Simulation summary

crystal, space group, functional, layer strain when freed [%], layer spacing in the crystal [Å], shortest contact between layers [Å]
Nb2IrS6, "C2/m, monoclinic", r²SCAN+rVV10, 0.0, 6.05, 3.53
Na2Pd(OH)6, "P-3, trigonal", r²SCAN+rVV10, -1.3, 4.56, 1.87
LaBrClF, "R3m, rhombohedral", r²SCAN+rVV10, 0.0, 6.68, 3.81
YInSe3, "P3m1, trigonal", r²SCAN+rVV10, -0.2, 9.66, 3.77
Mo3SeBr7, "P3m1, trigonal", r²SCAN+U+rVV10, 0.0, 6.13, 3.78
TiTeSe, P3m1, r²SCAN+rVV10, 0.0, 6.43, 3.84
Ba4Se3, R-3m, r²SCAN+rVV10, -0.9, 15.46, 4.88
Mg2In2Se4S, "P-3m1, trigonal", r²SCAN+rVV10, 0.0, 16.32, 3.91
Sr2MgPt, "R3m, rhombohedral", r²SCAN+rVV10, 0.4, 7.83, 4.49
GdOBr, P4/nmm, r²SCAN+rVV10, -0.6, 8.09, 3.77
ZrAs2Se, "P4mm, tetragonal", r²SCAN+rVV10, 0.0, 6.88, 3.98
Co2RhTa4Se12, "C2/m, monoclinic", r²SCAN+rVV10, -0.2, 6.60, 3.53